Calculated properties

Calculations on SrEuCmNbO6 [P-1, #2] with r2SCAN meta-GGA yield a distance between the nearest niobium and oxygen atoms of 2.00 Å, a minimum Cm–O interatomic distance of 2.32 Å, a distance between the nearest europium and oxygen atoms of 2.46 Å and a distance between the nearest strontium and oxygen atoms of 2.48 Å.
With r2SCAN meta-GGA, we obtain for FePd4Au [Pmmm, #47] a nearest-neighbour Pd–Pd distance of 2.63 Å, a distance between the nearest iron and palladium atoms of 2.71 Å and a distance between the nearest palladium and gold atoms of 2.80 Å.
Calculations on C22H26Cd2N8O18 [P-1, #2] with r²SCAN+rVV10 yield a distance between the nearest oxygen and hydrogen atoms of 0.97 Å, a distance between the nearest carbon and hydrogen atoms of 1.08 Å, a distance between the nearest oxygen and nitrogen atoms of 1.22 Å, a distance between the nearest carbon and oxygen atoms of 1.25 Å, a distance between the nearest carbon and nitrogen atoms of 1.31 Å and a nearest-neighbour C–C distance of 1.39 Å.
Calculations on PtAu5Zn8 [I-4, #82] with r2SCAN meta-GGA yield a distance between the nearest platinum and zinc atoms of 2.55 Å and a distance between the nearest gold and zinc atoms of 2.58 Å.